Calculated properties

| compound | method | log10 of the forward rate constant in s⁻¹ (200 °C) | log10 of the forward rate constant in s⁻¹ (300 °C) | log10 of the forward rate constant in s⁻¹ (400 °C) | log10 of the backward rate constant in s⁻¹ (300 °C, per site at unit coverages) |
|---|---|---|---|---|---|
| elementary step CH$_{2}$C(O)CHC(C)O* + * → CH$_{2}$C(CH)O* + CCO* on Ru(10$\bar{1}$1) | harmonic transition-state theory on RPBE//rev-vdW-DF2 | 6.0 | 7.5 | 8.5 | 1.8 |
| elementary step SiHCH$_{3}$* + * → CH$_{3}$* + SiH* on Mo(110) | harmonic transition-state theory on RPBE//rev-vdW-DF2 | -1.1 | 1.2 | 2.8 | 3.9 |